Simulation summary

ordered CuIn0.5Al0.5O2 (space group C2/m), (001) biaxial strain, ε = -1% by AM05 => m_e* 0.53 m_e
Mo1 Nb1 Se4 (space group P-6m2), (0001) biaxial strain, ε = -1.6% by PBE+D3(BJ) => unit-cell parameter a 3.296 angstrom, unit-cell edge length c 12.67 angstrom, crystallographic density D_x 7.030 g cm⁻³, mean nearest-neighbour distance 2.551 angstrom, smallest first-neighbour distance of selenium 2.530 angstrom, distance from Se to its farthest first-shell neighbor 2.571 angstrom
InAlN2 (space group P3m1), +0.5% uniaxial strain along [0001] by PBE0 => calculated minimum vertical band gap 2.725 eV; vs measured: Al0.5In0.5N (alloy, wurtzite, P63mc): optical gap = 2.56 eV (film, sputtered on sapphire, degenerate n-type 10^20-10^21 cm-3, Burstein-Moss shifted)
Ge2 Ti1 V1 (space group Pmm2), [001]–[010] shear strain: +0.75% by revPBE => calculated band gap 0.0 eV